Simulation summary

* chalcopyrite CdSnAs2, aluminum substituting for cadmium (Al_Cd), 1-in-8 replacement: MACE-MPA-0 (machine-learned potential) substitution energy E_sub -0.2 eV
* TaIrSi [Pnma], scandium substituting for tantalum (Sc_Ta), 1-in-8 replacement: r2SCAN substitution energy E_sub -0.9 eV
* Sc4TiN4 [I4/m], Zr substituting for Sc, 1 in 16: HSE06 (remark: doubtful: it includes the strain energy of another functional's geometry) substitution energy E_sub 0.3 eV
* In5Ga3Te2Se6 [P1], Bi substituting for Se (site 3 of 6), 1 in 12: PET-OMat-S (machine-learned potential) (remark: doubtful: it includes the strain energy of another functional's geometry) substitution energy E_sub 1.8 eV
* InGaPAs [P2221], Se substituting for As, 1 in 8: PET-OMat-S (machine-learned potential) substitution energy E_sub -0.4 eV
* KNa2LaCl6 [R3], magnesium substituting for sodium (Mg_Na) (site 1 of 2), 1-in-6 replacement: r2SCAN substitution energy E_sub 2.1 eV
* Pt2Zn3Sn2 [P6_3/mmc], indium substituting for zinc (In_Zn) (9-fold site), 1-in-18 replacement: rMS-RPBEl (remark: doubtful: it includes the strain energy of another functional's geometry) substitution energy E_sub 0.5 eV
* Pt2PdAl [P4/mbm], Ga substituting for Al, 1 in 8: r2SCAN substitution energy E_sub 0.8 eV
* HfSi2C3 [P3m1], indium substituting for silicon (In_Si) (site 3 of 4), 1-in-16 replacement: HSE06 (remark: doubtful: it includes the strain energy of another functional's geometry) substitution energy E_sub 3.8 eV
* Y6CoCu5 [C2/m], lithium substituting for copper (Li_Cu) (site 2 of 3), 1-in-10 replacement: PET-OMat-S (machine-learned potential) substitution energy E_sub 0.5 eV
* Lu3TlC [Pm-3m], strontium substituting for lutetium (Sr_Lu), 1-in-24 replacement: r2SCAN substitution energy E_sub 1.9 eV
* HfCoPtIn [R3m], germanium substituting for indium (Ge_In), 1-in-8 replacement: optPBE-vdW (remark: doubtful: it includes the strain energy of another functional's geometry) substitution energy E_sub 0.3 eV